Simulation summary

Task: estimate the r2SCAN meta-GGA result for a Ga atom (bonded to 4 O; 3.02 Å from the defect) at interstitial H (charge +1; as a hydroxyl; nearest metals In at 2.6 Å, In at 2.6 Å, Zn at 2.8 Å, Ga at 3.0 Å and Ga at 3.0 Å) in a-InGaZnO$_4$ at a low density of 5.53 g/cm³ (remark: not checked against measurements; a learned potential made the glass; without the cell's charged background, about 0.2 eV higher per unit of positive charge; with the core hole its sign may differ).
Answer: Ga 1s BE shift (initial state only) vs. mean Ga BE of the defect-free film -0.19 eV and Ga 1s binding energy shift in the initial-state approximation, relative to the same atom without the defect 0.12 eV